Calculated properties

[r2SCAN+rVV10 with HSE06 band edges] cubic PbSe(110)/cubic Bi4Si3O12(110) junction (remark: this method missed its lab check): band offset CBM(PbSe) − CBM(Bi4Si3O12) = -1.83 eV
[r2SCAN+rVV10 with HSE06 band edges] cubic BaSe(100)/cubic PbSe(100) junction (remark: this method missed its lab check): band offset CBM(BaSe) − CBM(PbSe) = 1.31 eV
[r2SCAN+rVV10 with HSE06 band edges] tetragonal AgAlS2(101)/tetragonal ZnSiAs2(101) junction (remark: this method missed its lab check): band offset CBM(AgAlS2) − CBM(ZnSiAs2) = 0.41 eV
[r2SCAN+rVV10 with HSE06 band edges] antifluorite Li2O(111)/tetragonal Bi2O2Se(112) junction: band offset CBM(Li2O) − CBM(Bi2O2Se) = 4.94 eV
[r2SCAN+rVV10 with HSE06 band edges] I4/mmm Bi2O2Se(112) on Fd-3m Ag2MoO4(111): band offset CBM(Bi2O2Se) − CBM(Ag2MoO4) = -1.60 eV
[r2SCAN+rVV10 with HSE06 band edges] cubic CeO2(111)/rhombohedral CrGeTe3(0001) junction (remark: this method missed its lab check): band offset CBM(CeO2) − CBM(CrGeTe3) = 1.26 eV
[r2SCAN+rVV10 with HSE06 band edges] tetragonal CaO2(001)/anti-PbCl2-type Cs2S(100) junction (remark: this method missed its lab check): band offset CBM(CaO2) − CBM(Cs2S) = 0.10 eV
[r2SCAN+rVV10 with HSE06 band edges] trigonal PtS2(0001)/rhombohedral TlBiS2(0001) junction (remark: this method missed its lab check): band offset CBM(PtS2) − CBM(TlBiS2) = -0.14 eV